formula; space group; system; theory; remark; highest zone-center phonon frequency [cm-1]
ScGaO3; P6_3/mmc, no. 194; -; HSE06; without LO-TO splitting; 696
RbMgAuS2; Cmme, no. 67; -; r2SCAN; without LO-TO splitting; 376
PtAg3; Pm-3m, no. 221; +3% uniaxial strain along [111], other dimensions held; HSE06; "doubtful: differences from other cells or methods may come from unequal k-meshes, smearings or other settings; without LO-TO splitting"; 164
SrZn2GaSi; I4mm, no. 107; +2.4% uniaxial strain along [100]; r2SCAN; without LO-TO splitting; 312
Ba3In2As3P; C2, no. 5; at 3 GPa; PBEsol; without LO-TO splitting; 317
L12 FePt3; Pm-3m; -; PBEsol; "not the ground state; without LO-TO splitting"; 194
InBiTa2O8; P-1; +1.6% biaxial strain in the (001) plane, other dimensions held; MACE-MPA-0 (machine-learned potential); without LO-TO splitting; 824
Ti2VSi3; Amm2; -; HSE06; without LO-TO splitting; 423
ordered Cs0.25K0.75Cl; Cmmm, no. 65; +4.5% biaxial strain in the (010) plane; PET-OMAD-S (machine-learned potential); without LO-TO splitting; 162
GeC; P4_2/mnm, no. 136; -; rev-vdW-DF2; without LO-TO splitting; 783
ZnCdAl2Cl8; P1, no. 1; -; SevenNet-l3i5+D3(BJ) (machine-learned potential); without LO-TO splitting; 511
Ir2Si; Fm-3m, no. 225; -; PET-OMat-S (machine-learned potential); without LO-TO splitting; 352